{"compound": "orthorhombic Ga3Mg2Mo", "space_group": "Cmcm", "method": "r²SCAN", "number of electrons in occupied 4d states per Mo atom": 5.8, "mean energy of the filled molybdenum 4d states measured from the Fermi level [eV]": -1.87, "number of electrons in occupied 4s states per Ga atom": 1.2, "mean energy of the filled gallium 4s states measured from the Fermi level [eV]": -6.58, "number of electrons in occupied 4p states per Ga atom": 2.5, "mean energy of the filled gallium 4p states measured from the Fermi level [eV]": -3.48}
{"compound": "monoclinic AcNp3O12Tl2", "space_group": "C2/m", "method": "r²SCAN+U", "number of electrons in occupied 5f states per Ac atom": 0.4, "occupied Ac 5f band center relative to the valence band maximum [eV]": -2.04, "number of electrons in occupied 6d states per Np atom": 1.6, "occupied Np 6d band center relative to the valence band maximum [eV]": -3.37, "number of electrons in occupied 5f states per Np atom": 3.5, "occupied Np 5f band center relative to the valence band maximum [eV]": -1.69}
{"compound": "tetragonal IrLaNiPSn", "space_group": "P4/nmm", "method": "r²SCAN", "number of electrons in occupied 3p states per P atom": 3.7, "mean energy of the filled phosphorus 3p states measured from the Fermi level [eV]": -3.98}
{"compound": "orthorhombic LaOP", "space_group": "Cmcm", "method": "r²SCAN", "number of electrons in occupied 5d states per La atom": 1.3, "mean energy of the filled lanthanum 5d states measured from the Fermi level [eV]": -3.72, "number of electrons in occupied 4f states per La atom": 0.2, "mean energy of the filled lanthanum 4f states measured from the Fermi level [eV]": -2.78, "number of electrons in occupied 3p states per P atom": 3.4, "mean energy of the filled phosphorus 3p states measured from the Fermi level [eV]": -3.11}